Calculated properties

We ran HSE06 on In on Sn's site in rutile SnO2 (P42/mnm) (charge +1, spin 1, about C2v symmetry, nucleus: Sn with 6 O at 2.05 to 2.08 Å, 3.64 Å from the atom with the most spin, mean of 4 alike) (remark: the isotropic part lacks core polarization) and found that its isotropic ¹¹⁹Sn hyperfine coupling constant A_iso is 8.57 MHz and its anisotropic ¹¹⁹Sn hyperfine coupling constant b (A∥ = a + 2b) is -0.52 MHz.